monoclinic TlPbCoCl₅ (C2/c) was studied in r2SCAN+U+rVV10, where its avg. spin mag. moment per Co (own + induced) equals 3 μB.
Within DFT (r2SCAN), hexagonal Ti₃Pd₃Ge₂Si (P6̄2m) is found to have an elastic stiffness constant C11 of 272 GPa, an elastic stiffness constant C12 of 115 GPa, an elastic stiffness constant C13 of 132 GPa, an elastic stiffness constant C33 of 222 GPa and an elastic stiffness constant C44 of 92.1 GPa.